First-principles data

## titanium mononitride (space group Fm-3m, cubic), open step along [11-2] on the N-ended (111) surface, single-layer height, without reconstruction
PBEsol results
remark: not checked against measurements; may include a rearrangement that the flat terrace's cell can't make; the unreconstructed terrace may be unstable against steps; fitted to a few narrow terraces
step interaction parameter A (E_int/L = A/w² for step length L and terrace width w): 3265 meV Å

## heavily doped AlAs (F-43m) with 1.56% substitution of As by C ([C] = 3.4×10²⁰ cm⁻³), periodically repeated neutral dopants, lattice constants fixed at the undoped r2SCAN values, no SOC
TASK on r²SCAN geometries results
remark: not checked against measurements
valence band maximum relative to the Fermi level: 0.085 eV
depth of the Fermi level below the CBM: 2.517 eV

## α-quartz SiO2(10-10) with 7.6 vicinal silanols per nm², etch step (*O)Si(OH)3 + H2O(g) → *OH + Si(OH)4(g) (H2O breaking the last Si-O back bond; once the site has reacted with 2 H2O), 1.31 nm² cell
HSE06-D3(BJ)//r²SCAN+rVV10 with a CCSD(T) cluster correction results
remark: not checked against measurements
E_ads of the reactant (negative if bound): -0.74 eV
reaction energy from separated reactants to separated products: 0.84 eV
reaction energy from separated reactants to adsorbed products: -0.16 eV
desorption energy of the gas-phase product: 1.01 eV

## SnF4(001), reaction Sn(dmae)2* + F* + Hdmae(g) → Sn(dmae)3* + HF(g) (dmae = 2-dimethylaminoethoxide) at a top Sn atom (originally bonded to 6 F), 1.65 nm² surface cell
rev-vdW-DF2//r²SCAN+rVV10 results
remark: not checked against measurements; a state may be metastable; crowded by its periodic images
reaction energy of ligand uptake: -0.57 eV

## O vacancy near the interface of SiO2 on strain-relaxed Si0.5Ge0.5(001), 2-coordinate site (bonded to Si) in a-SiO2, 3.1 Å away from interface 1, electron chemical potential at the Si0.5Ge0.5 VBM, O2 molecules as reservoir
HSE06 results
remark: one site in one model; not checked against measurements
formation energy (q = +1): 8.18 eV
formation energy (q = 0): 5.57 eV

## O-deficient site (V_O) with 2 F added, close to the monoclinic HfO2(001)/a-SiO2 interface, at a depth of 6.2 Å in amorphous SiO2 from interface 1
r2SCAN results
remark: one site in one model; not checked against measurements
passivation reaction energy (negative if exothermic) exchanging atoms with F2 molecules (Fermi level at mid-gap of monoclinic HfO2): -9.03 eV
passivation reaction energy (negative if exothermic) from 2 HF, releasing H2 (Fermi level at mid-gap of monoclinic HfO2): -3.40 eV

## cleavage of the B–N bond between B(NH2)2 and NHB(NH2)2 by F⁻ (aq), cluster model of BN, 3 extra explicit H2O, [etchant] = 1 M, associative pathway
DLPNO-CCSD(T)/CBS//B3LYP-D4 plus ωB97M-V/SMD solvation results
remark: this method missed its lab check
effective activation Gibbs energy at 25 °C (maximum rise above the lowest preceding minimum, reactants included): 125.5 kJ/mol
log₁₀(k_TST/s⁻¹) per bond (25 °C, [etchant] = 1 M): -9.2

## aluminium nitride, Hf–Mg complex (Hf_{Al}–Mg_{Al}), charge -1, spin 1/2, about Cs symmetry, nucleus: N with 3 Al at 1.87 to 1.89 Å and 1 Hf at 2.12 Å, 2.12 Å from the atom with the most spin
r²SCAN on HSE06 geometries results
¹⁴N nuclear quadrupole coupling constant: 0.60 MHz
∫(ρ↑ − ρ↓) dV over the atom's Voronoi cell: 0.050 electrons

## HfO2(001) (monoclinic, fluorinated, bridging F: 7.6 nm⁻²), C atom (bonded to 2 H and 2 C; one of 2 alike) of intact adsorbed Ru(EtCp)2, adsorbate coverage of 0.95 per nm²
HSE06 ΔSCF on r²SCAN+rVV10 geometries results
remark: not checked against measurements; one of several forms of this termination; the surface is metastable, as it has a lower form
core-level C 1s binding-energy shift (relative to C bonded to 2 H and 2 C in gaseous Ru(EtCp)2): -0.10 eV

## niobium trialuminide (space group I4/mmm, tetragonal), D0₂₂ type, tensile loading along [001] superimposed on 8 GPa hydrostatic pressure held fixed, remaining stresses relaxed, stress and strain referred to the pressurized reference state
RPBE results
remark: not checked against measurements; in r2SCAN an instability sets in before the peak
ideal strength in tension (first peak of the true stress vs. strain curve): 36.9 GPa
engineering strain at the peak of the tensile stress–strain curve: 27.5 %

## amorphous ternary oxide containing indium and zinc in a mole ratio of 1 to 3, Zn atom (bonded to 4 O at 1.94 to 2.05 Å), undefected host, quenched structure no. 7
HSE06 on r²SCAN geometries results
remark: such values missed their lab check; a learned potential made the glass; the sign means little, as η is near 1
nuclear quadrupole coupling constant C_Q of ⁶⁷Zn: -16.4 MHz

## the reactant complex of the gas-phase abstraction TaH3Cp2 + Br → TaH2Cp2 + HBr, doublet
ωB97M-V//ωB97X-D3(BJ) results
remark: not checked against measurements; strong spin-orbit coupling is left out
relative enthalpy at 298 K (vs. separated reactants): 7.5 kJ/mol

## a shorted capacitor of tetragonal (P4mm) PbZr0.5Ti0.5O3 (001) between VN(001) electrodes, 17 cation planes thick, ending in (Zr,Ti)O2, ordered alloy, rock-salt VN strained to fit the film, abrupt single-domain model, planes counted from the interface that the polarization points away from
r²SCAN+rVV10 results
remark: not checked against measurements
average Bader charge of the cations in cation plane 13: 2.46 e
average Bader charge of the cations in cation plane 14: 1.40 e
average Bader charge of the cations in cation plane 15: 2.45 e
average Bader charge of the cations in cation plane 16: 1.39 e
average Bader charge of the cations in cation plane 17: 2.18 e

## amorphous In-Ga-Zn oxide (In:Ga:Zn = 1:4:1), O atom (bonded to 3 Ga; 3.14 Å from the defect) at interstitial H (charge +1; as a hydroxyl; nearest metals Ga at 2.3 Å, Ga at 2.4 Å, Zn at 2.5 Å, Zn at 2.6 Å and Ga at 3.1 Å)
r2SCAN results
remark: such values missed their lab check; a learned potential made the glass
¹⁷O QCC (C_Q): 5.91 MHz
electric-field-gradient (EFG) asymmetry η: 0.56

## Si vacancy near the Si3N4/Si(111) interface, 1.7 Å on the Si side of interface 1, site bonded to 4 Si atoms
HISS results
remark: one site in one model; the defect moves or rebonds away from this site; the same calculation in HSE06 missed its lab check
U_eff = E(q+1) + E(q−1) − 2E(q) at q = +1: -0.74 eV
U_eff = E(q+1) + E(q−1) − 2E(q) at q = 0: 3.20 eV
U_eff = E(q+1) + E(q−1) − 2E(q) at q = -1: -1.17 eV

## bond scission in Si3H8* yielding SiH3SiH2SiH2* + H* on Si-terminated TaSi2(10-12) after adsorption of an additional 11.8 Si atoms nm⁻², surface cell area 1.53 nm²
RPBE//rev-vdW-DF2 results
remark: the reactant is unbound in this method, so this means little
activation energy (Ea) relative to the adsorbed reactant state: 0.47 eV